Simulation summary

compound	space group	theory	formation energy per atom [eV atom⁻¹]
CuInSnSiN4	P21/c	r²SCAN+rVV10	-0.4
triclinic Cu₂ZrO₄	P1̄	r²SCAN	-2.0
rhombohedral CaNdNi₆	R3̄m	r²SCAN	-0.2
cubic Zn₄Ge₄SbAs₇	F4̄3m	r²SCAN	-0.1
cubic Mn₄C	Pm3̄m	r²SCAN	-0.1
Zn3Mo2N4	R-3m	r²SCAN	-0.3
GeV2S5	P21/m	r²SCAN+rVV10	-0.9
CuGaCl4	I-4	r²SCAN	-1.1